Calculated properties

formula; space group; functional; remark; energy of mixing from PbS2 and SnS2 in the Pa-3 structure [meV/atom]
SnPbS4; P21/c, monoclinic; rev-vdW-DF2; doubtful: it includes the strain energy of another functional's geometry; -0.616
Sn3PbS8; R-3, rhombohedral; hybrid DFT (HSE06); doubtful: the cell and its end members may not have kept one structure; -0.094
SnPb3S8; R-3, rhombohedral; LC-ωPBE; doubtful: it includes the strain energy of another functional's geometry; 0.587